DFT results

Formula, Method, Remark, Thermochemical threshold at 0 K [eV]
the gas-phase dissociative electron attachment e⁻ + NbF5(SMe2) → NbF4(SMe2)⁻ (as loosely held pieces) + F, r2SCAN-D4//ωB97X-D3(BJ), not checked against measurements, 4.78